Computed values

At the HISS level, the (100) surface of Li5CuO4 (P-1) (6.6 Å thick layer) (remark: doubtful: it includes the strain energy of another functional's geometry) shows a surface energy of 0.6 J/m2.

At the TM level, a two-dimensional crystal of CeH2P2O6 (P-3m1) (2-layer slab) shows an electron affinity of 5.3 eV.

At the r²SCAN level, Cu_In in AgInSe2 (R-3m) (1/7 substitution) shows a theoretical gap between filled and empty levels of 0.000 eV.

According to HSE, P_C in MgTi2C (R3m) (1/7 substitution) has a substitution energy of 0.4 eV.

At the PET-OMat-S (machine-learned potential) level, ordered Hg0.6Zn0.4Te (Imm2) shows a volume of 34 Å³/atom.

According to HSEsol, neutral Va_Sc (site 1 of 3) in Sc3ZrO6 (P21/m) (40-atom supercell) has a density of states within about 0.4 eV of the Fermi level of 0.042 states/eV per atom.

At the MACE-MPA-0 (machine-learned potential) level, neutral H_i in Mg3Pd2Ag3 (P-62m) (24-atom cell, chemical potentials of the pure elements) shows a formation energy of 0.1 eV.

According to HSE06+D3(BJ), neutral Va_Se (site 5 of 6) in ordered PtS0.6Se1.2Te0.2 (P3m1) (45-atom cell, chemical potentials of the pure elements) (remark: doubtful: it includes the strain energy of another functional's geometry) has a formation energy of 2.5 eV.

According to optB88-vdW, Y3Ge5 (P-62c) has a density of states within about 0.4 eV of the Fermi level of 0.317 states/eV per atom.

At the r²SCAN level, Ga substituting for In in ZrRhNiIn (F-43m) (1 in 8) shows a substitution energy of -0.3 eV.

According to HSEsol+SOC, ordered Ir2Si0.25Ge0.75 (Pm) has a density of states within about 0.4 eV of the Fermi level of 0.380 states/eV per atom.

According to EAM (force field), Ti4Co3Pd (R-3m) has an elastic constant C44 of 26.20 GPa, a Poisson's ratio (Hill average) of 0.412, a longitudinal speed of sound in a polycrystal of 5.034 km/s, a transverse speed of sound in a polycrystal of 1.950 km/s and an elastic Debye temperature of 267.2 K.

At the HSE12 level, the (110) surface of CaV2O6 (C2/c) (14.0 Å thick layer) (remark: doubtful: it includes the strain energy of another functional's geometry) shows a surface energy of 0.4 J/m2.

At the HSE level, Br_S in ZrPS (C2/m) (1/10 substitution) shows a density of states within about 0.4 eV of the Fermi level of 0.107 states/eV per atom.

According to rev-vdW-DF2, Cu11Sb3 (Pm) has a density of states within about 0.4 eV of the Fermi level of 0.243 states/eV per atom.

According to vdW-DF, Fe3Co3Ga2 (Pmmm) (remark: doubtful: it includes the strain energy of another functional's geometry) has a formation energy of 0.0 eV/atom.

According to N12, Pt_Ru in LaYRu4 (F-43m) (1/16 substitution) has a density of states within about 0.4 eV of the Fermi level of 1.280 states/eV per atom.

According to HISS, a (11-20) film of La2Al2Se (about 9 Å thick (on the ordered crystal's own axes)) has a theoretical band gap of 0.0 eV.

At the r²SCAN level, S substituting for As (site 2 of 3) in In6NAs5 (Cm) (1 in 15) shows a lattice constant a of 7.225 Å, a lattice constant b of 12.58 Å, a lattice constant c of 7.201 Å, a mean distance from the doped site to its 4 nearest neighbours of 2.664 Å and a change in volume per atom of 0.064 %.

At the DFT-LDA level, a two-dimensional crystal of Ni2SnTe2 (P63/mmc) (2-layer slab) shows a cleavage energy of 0.7 J/m2.

According to DFT-LDA, neutral Va_Zr (17-fold site) in Zr5Ge3O (P63/mcm) (36-atom supercell) has a density of states within about 0.4 eV of the Fermi level of 0.443 states/eV per atom.

According to r²SCAN, ordered CdHf0.5Ti0.5O3 (R3) has a volume of 13 Å³/atom.

According to HSE, a neutral S vacancy (next to 4 Cd) in CdZnS2 (F-43m) (32-atom cell) has a theoretical widest gap near the Fermi level of 2.416 eV and a theoretical gap between filled and empty levels of 2.416 eV.

At the BEEF-vdW level, SrPtCuAl5 (Imm2) (remark: doubtful: it includes the strain energy of another functional's geometry) shows a formation energy of -0.5 eV/atom.